Simulation summary

Calculations on an O atom (bonded to 1 In and 2 Ga; 2.73 Å from the defect) at an O vacancy holding two H (charge +2; as one H on metal and a hydroxyl; the missing O was bonded to 2 In, 1 Ga and 1 Zn; nearest metals Zn at 2.0 Å, In at 2.2 Å, In at 2.3 Å, Ga at 2.5 Å and In at 3.4 Å) in amorphous In-Ga-Zn oxide (In:Ga:Zn = 1:2:1) with r²SCAN (remark: not checked against measurements; a learned potential made the glass; without the cell's charged background, about 0.2 eV higher per unit of positive charge; with the core hole its sign may differ) yield an initial-state chemical shift of the O 1s binding energy from its mean in the defect-free film of 0.61 eV and a change in the atom's initial-state O 1s binding energy on introducing the defect of 0.54 eV. Calculations on Y on Zr's site next to a vacancy of O in HfZrO4 (Pc) (on the O site with 1 Hf + 2 Zr neighbours at a mean 2.11 Å, net spin 1 μB at charge 0 and 0 μB at charge -1, in a metastable form at charge -1) with r2SCAN + one-dimensional multiphonon theory with HSE06 coupling (remark: the pair isn't bound at some charges; such values missed their lab check badly, and real capture can be far faster) yield an electron capture cross section by direct multiphonon emission at 300 K for the defect in charge state 0 of 3.2e-15 cm². With PBEsol on HSE06 geometries, we obtain for a P atom occupying a Si lattice site paired with a Zr atom occupying a Si lattice site in alpha-quartz silicon(IV) oxide (P3221) (charge 0, spin 1/2, about C1 symmetry, nucleus: O with 1 Si at 1.63 Å, 1 P at 1.73 Å and 1 Zr at 2.76 Å, 1.73 Å from the atom with the most spin) (remark: this charge is never the stable one) an isotropic ¹⁷O HFCC of -142 MHz, an anisotropic part b of the ¹⁷O hyperfine interaction (A∥ = a_iso + 2b) of -26.5 MHz, a ¹⁷O quadrupolar coupling constant C_Q of -5.50 MHz and a spin-up minus spin-down electron count in the atom's Voronoi cell of 0.172 electrons. With PBE0-D3(BJ)/SMD//B3LYP-D4, we obtain for Cd–Se bond cleavage in Cd(OH)(H2O)2-SeH (a cluster model of CdSe) by OH⁻ in aqueous solution (extra explicit H2O: 3, etchant: 1 mol/L, reaction type: hydrolysis) (remark: this method missed its lab check; the metal has fewer neighbors than in many solids, so may react far more easily than its film; the metal may hold too few waters; ωB97M-V's barriers on metals are below measured ones) a Gibbs free energy barrier at 25 °C (largest rise from the reactants or any preceding minimum) of 62.1 kJ mol⁻¹ and a decadic logarithm of the Eyring–Polanyi rate per bond in s⁻¹ at 25 °C with etchant at 1 mol dm⁻³ of 1.9.